compound & case & theory & remark & lower bound on the base-10 logarithm of the uptake rate on W(110) relative to SiO$_{2}$ at 150 °C & lower bound on the base-10 logarithm of the uptake rate on W(110) relative to SiO$_{2}$ at 250 °C & lower bound on the base-10 logarithm of the uptake rate on W(110) relative to SiO$_{2}$ at 350 °C & upper bound of log_10(r_W(110)/r_SiO$_{2}$), r = uptake rate, at 150 °C & upper bound of log_10(r_W(110)/r_SiO$_{2}$), r = uptake rate, at 250 °C & upper bound of log_10(r_W(110)/r_SiO$_{2}$), r = uptake rate, at 350 °C \\
\hline
pristine W(110) compared to a-SiO$_{2}$ with a surface OH density of 4.1 per nm² & initial uptake of HfCl4 after the inhibitor 3-hexyne (100 Pa; a full layer wherever it stays), precursor at 10 Pa & transition-state theory on r²SCAN+rVV10 (no better than guessing on published processes) & this method missed its lab check on sticking probabilities; first steps on ideal surfaces, not a film's selectivity; one patch of a glass that a learned potential made; the limits are for a further step that takes 1 s or no time; the slab has a lower form; this approach missed its lab check on selectivity; uptake on W(110) may be too low & -27.2 & -25.5 & -24.2 & -18.6 & -16.0 & -14.3 \\